DFT results

According to r²SCAN, a random alloy of Ti0.25Sc0.75Rh3 in Pm-3m has a mean separation between nearest-neighbor titanium and rhodium atoms of 2.70 angstrom and a mean separation between nearest-neighbor scandium and rhodium atoms of 2.75 angstrom.
At the r²SCAN level, a random solid solution of CaLuAlO4 in Pnma, no. 62 shows a mean separation between nearest-neighbor lutetium and oxygen atoms of 2.20 angstrom and a mean separation between nearest-neighbor aluminum and oxygen atoms of 1.99 angstrom.
According to r²SCAN+rVV10, a random solid solution of Hg0.745Mg0.255S in F-43m, no. 216 has a mean separation between nearest-neighbor mercury and sulfur atoms of 2.55 angstrom and a mean separation between nearest-neighbor magnesium and sulfur atoms of 2.45 angstrom.
At the r²SCAN level, a random solid solution of Ir0.746Cu0.254 in Fm-3m, no. 225 shows a ⟨dNN(Ir–Ir)⟩ of 2.69 angstrom, a mean separation between nearest-neighbor iridium and copper atoms of 2.69 angstrom and a ⟨dNN(Cu–Cu)⟩ of 2.65 angstrom.
According to r²SCAN+U, a random solid solution of Ni0.75Cu0.25WO4 in P2/c, no. 13 has a mean separation between nearest-neighbor nickel and oxygen atoms of 2.07 angstrom and a mean separation between nearest-neighbor copper and oxygen atoms of 2.07 angstrom.
According to r²SCAN, a random solid solution of Y0.75La0.25B6 in Pm-3m, no. 221 has a mean separation between nearest-neighbor yttrium and boron atoms of 3.01 angstrom and a mean separation between nearest-neighbor lanthanum and boron atoms of 3.03 angstrom.
According to r²SCAN, a random solid solution of Cu2Cd0.5Co0.5SnS4 in I-42m, no. 121 has a mean separation between nearest-neighbor cadmium and sulfur atoms of 2.53 angstrom and a mean separation between nearest-neighbor cobalt and sulfur atoms of 2.30 angstrom.
At the r²SCAN level, a random solid solution of GaP0.625As0.375 in P63mc, no. 186 shows a mean separation between nearest-neighbor gallium and phosphorus atoms of 2.37 angstrom and a mean separation between nearest-neighbor gallium and arsenic atoms of 2.44 angstrom.